## ordered K₀.₅Na₀.₅F in R-3m
DFT-LDA results
heat of formation: -2.76 eV per atom

## GaAl₃N₂P₂ in P3m1
TM results
heat of formation: -0.48 eV per atom

## CsYSTe in R3m
r2SCAN meta-GGA results
heat of formation: -1.89 eV per atom

## La₂Ir₂Cu in Immm
DFT (PBEsol) results
heat of formation: -0.51 eV per atom

## Cd₄GeS₅ in I4/mmm
HSE06 hybrid DFT results
heat of formation: -0.54 eV per atom

## InYO₂ in R-3m
SCAN results
remark: doubtful: it includes the strain energy of another functional's geometry
heat of formation: -1.87 eV per atom

## CoNiZn2 in P4/mmm
r2SCAN meta-GGA results
heat of formation: -0.12 eV per atom

## Ti₄CN in I-4m2
WC results
remark: doubtful: it includes the strain energy of another functional's geometry
heat of formation: -1.15 eV per atom

## Ta₇Ir in Pm-3
PET-MAD-S 1.6 (machine-learned potential) results
heat of formation: -0.24 eV per atom

## Ga₂Te₃ (digallium tritelluride) in Cc
DFT-LDA results
heat of formation: -0.27 eV per atom
experiment: Ga2Te3 (F-43m): formation enthalpy -199 kJ/mol (298 K, calorimetry)

## Ag₂Ga₂S₃Se in C2
DFT (PBEsol) results
heat of formation: -0.50 eV per atom

## CaAgSb in F-43m
HSE06 hybrid DFT results
heat of formation: -0.72 eV per atom

## NiAlGe in P4/nmm
r2SCAN meta-GGA results
heat of formation: -0.34 eV per atom

## Ti₂AlAg in P4/mmm
N12 results
heat of formation: -0.14 eV per atom

## SbInSe₃ in R3c
HSE06 hybrid DFT results
heat of formation: -0.38 eV per atom

## Ag₅Se in P-62m
HSE06 hybrid DFT results
remark: doubtful: it includes the strain energy of another functional's geometry
heat of formation: 0.01 eV per atom

## Zr2Cu2GaAl in P-6m2
r2SCAN meta-GGA results
heat of formation: -0.45 eV per atom

## LaOsGe₃ in I4mm
DFT (PBEsol) results
heat of formation: -0.56 eV per atom

## HgZn₄Se₄Te in Imm2
r2SCAN+SOC results
remark: doubtful: it includes the strain energy of another functional's geometry
heat of formation: -0.65 eV per atom

## LaIrSiP in P4/nmm
LAK results
heat of formation: -1.30 eV per atom

## ordered Al₀.₆Ga₀.₄As in Imm2
TM results
heat of formation: -0.36 eV per atom

## TaAgCu4 in F-43m
r2SCAN-L results
heat of formation: 0.13 eV per atom

## MgPb₂S₂Se in Immm
r2SCAN+rVV10 results
heat of formation: -0.97 eV per atom

## BeZn₄S₅ in I-4m2
HSE06 hybrid DFT results
heat of formation: -0.99 eV per atom

## GaAl₃SeTe₅ in Pm
HSE06 hybrid DFT results
remark: doubtful: it includes the strain energy of another functional's geometry
heat of formation: -0.53 eV per atom

## Sn3Ge4 in R-3m
PET-OMAD-S (machine-learned potential) results
heat of formation: 0.04 eV per atom

## Ni₈N in Fm-3m
DFT (PBEsol) results
heat of formation: 0.02 eV per atom

## Al₂Te₃ (aluminium telluride) in I4₁md
DFT (PBEsol) results
heat of formation: -0.37 eV per atom
experiment: Al2Te3 (phase not stated): formation enthalpy -78 kcal/mol (298 K, combustion microbomb calorimetry)

## ordered In₀.₅Ga₀.₅F₃ in R-3
PET-MAD-S 1.6 (machine-learned potential) results
heat of formation: -2.88 eV per atom

## Cd3Sc3Bi3SeS2 in Cm
PET-OMat-S (machine-learned potential) results
heat of formation: -0.46 eV per atom

## Hf₃ZnAl₃Si₂ in P-62m
DFT (PBEsol) results
heat of formation: -0.50 eV per atom

## PbGeSi in C2/m
HSE06 hybrid DFT results
remark: doubtful: it includes the strain energy of another functional's geometry
heat of formation: 0.25 eV per atom